Calculated properties

| Compound | Space group | Case | Theory | Remark | Result |
|---|---|---|---|---|---|
| Ge6SiC | R3m | -1% [0001] uniaxial strain | MACE-MPA-0 (machine-learned potential) | without LO-TO splitting | maximum zone-center phonon frequency (no LO-TO splitting) 543 1/cm |
| KAg3SnSe4 | P-43m | - | r²SCAN | - | minimum optical phonon frequency ω_min at the Γ point (imaginary modes negative) 12.31 1/cm; direction-averaged optical dielectric constant 4.847; isotropically averaged refractive index n(λ → ∞) 2.201; birefringence Δn (ne − no) 0.000 |